Calculated properties

Calculations on trigonal Pr<sub>6</sub>O<sub>7</sub>Se<sub>2</sub> in P31m with r2SCAN meta-GGA (remark: without LO-TO splitting) yield a highest optical phonon frequency at Γ of 503 cm⁻¹.
With r2SCAN meta-GGA, we obtain for orthorhombic Th<sub>2</sub>Se<sub>5</sub> in Pbcn (remark: without LO-TO splitting) a highest optical phonon frequency at Γ of 228 cm⁻¹.